Simulation summary

orthorhombic MgMn2Ga2O8 (space group #44), temperature: 300 by Boltzmann equation in r2SCAN+U (remark: without scattering by spins) → mean phonon thermal conductivity κph at 300 K calculated using r2SCAN with a Hubbard U correction 18.13 W/m-K, r2SCAN+U BTE phonon thermal conductivity κph in the direction of poorest heat conduction at 300 K 17.16 W/m-K, lattice thermal conductivity anisotropy κ_max/κ_min at 300 K (r2SCAN+U, BTE) 1.14
monoclinic RbCrV2O7 (space group #14), temperature: 300 by Boltzmann equation in r2SCAN+U (remark: without scattering by spins) → mean phonon thermal conductivity κph at 300 K calculated using r2SCAN with a Hubbard U correction 1.58 W/m-K, r2SCAN+U BTE phonon thermal conductivity κph in the direction of poorest heat conduction at 300 K 1.38 W/m-K, lattice thermal conductivity anisotropy κ_max/κ_min at 300 K (r2SCAN+U, BTE) 1.37
orthorhombic LaMoO3 (space group #62), temperature: 300 by Boltzmann equation in r2SCAN+U (remark: without scattering by spins) → mean phonon thermal conductivity κph at 300 K calculated using r2SCAN with a Hubbard U correction 5.19 W/m-K, r2SCAN+U BTE phonon thermal conductivity κph in the direction of poorest heat conduction at 300 K 4.93 W/m-K, lattice thermal conductivity anisotropy κ_max/κ_min at 300 K (r2SCAN+U, BTE) 1.09
NiFe2O4 (space group P4122), temperature: 300 by Boltzmann equation in r2SCAN+U (remark: without scattering by spins) → mean phonon thermal conductivity κph at 300 K calculated using r2SCAN with a Hubbard U correction 27.2 W/m-K, r2SCAN+U BTE phonon thermal conductivity κph in the direction of poorest heat conduction at 300 K 26.64 W/m-K, lattice thermal conductivity anisotropy κ_max/κ_min at 300 K (r2SCAN+U, BTE) 1.06 [experiment: NiFe2O4 (inverse spinel, Fd-3m): thermal conductivity = 3.8 W/(m K) (298 K, approximate value)]
monoclinic Cu2Mg(PO4)2 (space group #14), temperature: 300 by Boltzmann equation in r2SCAN+U (remark: without scattering by spins) → mean phonon thermal conductivity κph at 300 K calculated using r2SCAN with a Hubbard U correction 2.30 W/m-K, r2SCAN+U BTE phonon thermal conductivity κph in the direction of poorest heat conduction at 300 K 1.96 W/m-K, lattice thermal conductivity anisotropy κ_max/κ_min at 300 K (r2SCAN+U, BTE) 1.38
rhombohedral Bi2FeGaO6 (space group #146), temperature: 300 by Boltzmann equation in r2SCAN+U (remark: without scattering by spins) → mean phonon thermal conductivity κph at 300 K calculated using r2SCAN with a Hubbard U correction 3.53 W/m-K, r2SCAN+U BTE phonon thermal conductivity κph in the direction of poorest heat conduction at 300 K 3.38 W/m-K, lattice thermal conductivity anisotropy κ_max/κ_min at 300 K (r2SCAN+U, BTE) 1.06
hexagonal Mn2Sn3O8 (space group #186), temperature: 300 by Boltzmann equation in r2SCAN+U (remark: without scattering by spins) → mean phonon thermal conductivity κph at 300 K calculated using r2SCAN with a Hubbard U correction 8.51 W/m-K, r2SCAN+U BTE phonon thermal conductivity κph in the direction of poorest heat conduction at 300 K 5.13 W/m-K, lattice thermal conductivity anisotropy κ_max/κ_min at 300 K (r2SCAN+U, BTE) 1.99
orthorhombic LiMnVO4 (space group #63), temperature: 300 by Boltzmann equation in r2SCAN+U (remark: without scattering by spins) → mean phonon thermal conductivity κph at 300 K calculated using r2SCAN with a Hubbard U correction 6.19 W/m-K, r2SCAN+U BTE phonon thermal conductivity κph in the direction of poorest heat conduction at 300 K 5.55 W/m-K, lattice thermal conductivity anisotropy κ_max/κ_min at 300 K (r2SCAN+U, BTE) 1.25
orthorhombic MnVO4 (space group #63), temperature: 300 by Boltzmann equation in r2SCAN+U (remark: without scattering by spins) → mean phonon thermal conductivity κph at 300 K calculated using r2SCAN with a Hubbard U correction 6.45 W/m-K, r2SCAN+U BTE phonon thermal conductivity κph in the direction of poorest heat conduction at 300 K 5.19 W/m-K, lattice thermal conductivity anisotropy κ_max/κ_min at 300 K (r2SCAN+U, BTE) 1.37
monoclinic K2CeMnO4 (space group #13), temperature: 300 by Boltzmann equation in r2SCAN+U (remark: without scattering by spins) → mean phonon thermal conductivity κph at 300 K calculated using r2SCAN with a Hubbard U correction 1.72 W/m-K, r2SCAN+U BTE phonon thermal conductivity κph in the direction of poorest heat conduction at 300 K 1.54 W/m-K, lattice thermal conductivity anisotropy κ_max/κ_min at 300 K (r2SCAN+U, BTE) 1.26